First-principles data

1. ScNi4Au (F-43m): hybrid DFT (HSE06) DOS near EF (about ±0.4 eV) 0.425 states/eV per atom
2. V2Co3Rh3 (R-3m), 1 + 1 superlattice: r2SCAN+rVV10 DOS near EF (about ±0.4 eV) 0.797 states/eV per atom